Calculated properties

DFT (r2SCAN) run on InGaZnO4 (P2/m), Li–Si defect pair (Li_Zn–Si_Ga), Ga and Zn ordered in rows, charge 0, C1 symmetry, atom: the defect's Si, with 4 O as neighbours finished: on-site IFC along the stiffest principal axis (rest of the lattice fixed) = 45.2 eV/Å², self-force constant along the middle principal axis with the rest of the lattice frozen = 42.1 eV/Å², minimum principal value of the onsite force-constant tensor Φii (all other atoms clamped) = 28.1 eV/Å²
r²SCAN+rVV10 run on tungsten cluster containing 5 atoms, supported on silver(111), lowest-lying isomer found, unreacted with the support (remark: this method missed its lab check; rests on an intact structure that is metastable against reacting with the surface) finished: energy gain per atom on clustering of isolated adatoms (positive if clustering is favourable) = 2.92 eV, single-atom removal energy, referenced to an isolated adatom on the surface = 4.07 eV, excess energy per atom relative to the bulk metal = 3.08 eV, binding energy per atom relative to free atoms (positive = bound) = 5.27 eV, fragmentation energy into adsorbed clusters of 3 and 2 atoms = 4.26 eV
ωB97M-V/SMD//B3LYP-D4 with 12 explicit outer waters and a learned potential's vibrations run on aqueous conversion of [TaOF3(OH)(H2O)]⁻ (octahedral, singlet) to [TaF3(OH)3(H2O)]⁻ (pentagonal bipyramidal, singlet), equation balanced using liquid H2O (remark: not checked against measurements; unsure by about 10 kJ/mol) finished: standard ΔG at 25 °C = 32.0 kJ mol⁻¹
r²SCAN+rVV10 run on a 4-atom Ir cluster on Si(111), with one CH3 on each top Si atom, lowest flat-lying form finished: r_min(Ir-Ir) within the cluster = 2.31 Å, d_min to surface H = 3.02 Å, sum of the Bader charges of the cluster atoms = -0.16 e, Σm_Hirshfeld over the cluster atoms (spin only) = 7.6 μ_B, E_adh (vs. isolated cluster at its as-adsorbed geometry, positive if bound) = 0.71 eV
rev-vdW-DF2//r²SCAN+rVV10 run on a-SiO2 with an OH site density of 4.1 sites/nm², reaction O-H* + HfCp(OMe)3 → O-Hf(C5H5)(OMe)2* + MeOH (HfCp(OMe)3 = (cyclopentadienyl)trimethoxohafnium) at a full inhibitor layer of acetic acid (bound by AcOH + OH* → C2H3O2* + H2O; 3.4 per nm²), less one molecule per cell,, in-plane cell area 1.45 nm² (remark: not checked against measurements; one patch of a glass that a learned potential made; the slab has a lower form) finished: energy of the transition state with respect to the separated reactants = -0.47 eV, activation energy from the adsorbed state = 0.42 eV, transition-state energy difference between the inhibited and uninhibited surfaces (inhibited − uninhibited, each at its best site) = 0.52 eV, ΔE, separated reactants → adsorbed products = -1.06 eV, ΔE_rxn (separated reactants → separated products) = -0.61 eV
r²SCAN+rVV10 run on unsupported 6-cation-layer HfO2 (010) slab cleaved from the monoclinic P21/c phase, 2 NH3 adsorbed on each surface per 26 Å² cell (remark: not checked against measurements) finished: interlayer spacing between cation layers 1 and 2 (numbered from the surface, averaged over both faces) = 2.593 Å, interlayer spacing between cation layers 2 and 3 (numbered from the surface, averaged over both faces) = 2.597 Å, interlayer spacing between cation layers 3 and 4 (numbered from the surface, averaged over both faces) = 2.589 Å
r²SCAN + T-matrix and Boltzmann transport run on zinc-blende BP (F-43m), interstitial Al atom (Al_i), 1×10²⁰ cm⁻³ of defects in the +3 charge state, neglecting phonon-carrier scattering (remark: this method missed its lab check on dopants that give free carriers) finished: LTC at room temperature with the defect modelled as massless and altering only the interatomic force constants = 310 W/(m K)
ωB97M-V//PBE0-D3(BJ) run on gas-phase reaction AlMe2(hmds) → AlMe2 + hmds, hmds: bis(trimethylsilyl)amido (remark: not checked against measurements) finished: bond dissociation enthalpy at 298 K = 483.3 kJ mol⁻¹, G(products) − G(reactants) at 298 K and 1 bar = 422 kJ mol⁻¹, G(products) − G(reactants) at 500 K and 1 bar = 379 kJ mol⁻¹, G(products) − G(reactants) at 700 K and 1 bar = 338 kJ mol⁻¹
rev-vdW-DF2 run on SiI4 on Si-terminated tetragonal MoSi2(112) (remark: an adsorbate has partly split; some starts fell apart, so it may be short-lived) finished: vibrational zero-point energy change accompanying adsorption = -0.02 eV, Bader charge on the adsorbate (net) = -0.73 e, ΔΦ_ads at an area of 1.24 nm² per adsorbate = 0.33 eV, maximum harmonic vibrational wavenumber of the adsorbate = 284 cm-1
harmonic transition-state theory on optB88-vdW//rev-vdW-DF2 run on reaction NiHCl* + H* → NiCl* + H2* on the Al/Ni-terminated NiAl(110) surface (remark: the same calculation in rev-vdW-DF2 missed its lab check on barriers) finished: 200 °C forward rate constant per site at unit coverages, log10(k/s⁻¹) = 1.7, 300 °C forward rate constant per site at unit coverages, log10(k/s⁻¹) = 3.7, 400 °C forward rate constant per site at unit coverages, log10(k/s⁻¹) = 5.1, log10 of the backward rate constant in site⁻¹ s⁻¹ at 300 °C and unit coverages = 5.4
ωB97M-V/SMD//B3LYP-D4 run on Si-N bond-breaking step in wet etching of SiCN (modeled by the Si(NH2)3-NHSi(CH3)3 cluster) by liquid water, pure water, 3 explicit water molecules added, via the associative pathway (remark: this method missed its lab check) finished: Int3 adduct free energy vs. free reactants (25 °C) = 9.9 kJ mol⁻¹, Gibbs free energy change at 25 °C on going from the separated reactants to transition state 4 (breaking of the Si-N bond) = 16.2 kJ mol⁻¹, G(product complex) − G(separated reactants) at 25 °C = -39.7 kJ mol⁻¹
DFT (r2SCAN) run on InGaZnO4:Hf (R3m, 11.1% substitution on the Zn site, [Hf] = 1.4×10²¹ cm⁻³), Ga and Zn on separate crystal planes, periodically arranged neutral dopants, cell fixed to the undoped r2SCAN one, spin-orbit interaction omitted (remark: not checked against measurements) finished: EF relative to the CB edge (undoped host, rigid bands, equal number of added electrons) = 1.875 eV, density of states at the Fermi energy for a rigid-band model of the pristine host with equal electron density = 3.1e+21 per eV per cm³